Computed values

Crystal & Symmetry & Case & Functional & Result \\
\hline
Te₂MoO₉ & No. 65 & - & DFT-r2SCAN & effective mass of electrons 0.36 mₑ \\
TaNbN2 & P-6m2 & +3% biaxial strain in the (0001) plane & DFT-PBEsol & volume per atom 10.9 Å³ per atom \\